Crystal  Space group  System  experiment  Functional  Remark  Result
orthorhombic MgSiN2  -  (010) plane strained biaxially by +3%, remaining dimensions unchanged  -  LDA  -  directional harmonic mean hole mass ⟨1/m_h*⟩⁻¹ 1.357 m_e; strain energy per atom 22.78 meV per atom; mean in-plane stress σ_∥ (positive = tensile) 11.02 GPa
PbSi3C4  P3m1  -  -  LDA  -  electron effective mass 0.34 m_e
HfGeO4  Pc  -  -  LDA  -  calculated band gap 3.6 eV
L12 PtNi3  Pm-3m  at a pressure of 2 GPa  PtNi3 (Cu3Au type (L1_2), ordered, Pm-3m) at ambient pressure: saturation moment per atom = 0.38 μB (annealed, ordered; extrapolated to 0 K)  PBEsol  -  net magnetic moment μ 0.6 μB per atom
K2SeOF4  Cmcm  -  -  r²SCAN  -  mean atomic volume 16 Å3/atom
BaPbHf2O6  Pmm2  -  -  r²SCAN+rVV10  doubtful: it includes the strain energy of another functional's geometry  formation energy from the elements -3.4 eV per atom
NbMoS3Se  P3m1  -  -  LDA  -  formation energy from the elements -1.1 eV per atom
SnSi3O8  C2  uniaxial [010] strain of +3%, laterally clamped  -  PBEsol  -  mean nearest-neighbour distance 1.651 Å; minimum first-shell coordination distance d_min of O 1.617 Å; maximum distance from O to its first-shell neighbors 1.635 Å